r2SCAN+rVV10 with HSE06 band edges predicts that a B$_{Se}$ center in MgZnSe$_{2}$ [No. 115] (ordered alloy, at the chemical-potential limit that minimizes the defect formation energy, μ_B = 0 eV and μ_Se = -1.66 eV referenced to the elements) (remark: not checked against measurements) has a formation energy with Fermi level at valence band top (charge +3) of 1.75 eV, a formation energy with Fermi level at valence band top (charge +2) of 2.87 eV, a formation energy with Fermi level at valence band top (charge 0) of 4.58 eV, a formation energy with Fermi level at valence band top (charge -1) of 6.05 eV and a formation energy with Fermi level at valence band top (charge -2) of 8.82 eV.

r2SCAN with HSE06 band edges + a hydrogenic model with r2SCAN's band mass gives an Al$_{Mg}$ center in MgZnO$_{2}$ [No. 26] (ordered alloy, at the chemical-potential limit that minimizes the defect formation energy, μ_Al = -3.57 eV and μ_Mg = -2.66 eV referenced to the elements) (remark: the host itself is unstable; the chemical potentials are unsure; not checked against measurements) a formation energy with Fermi level at valence band top (charge 0) of 0.69 eV.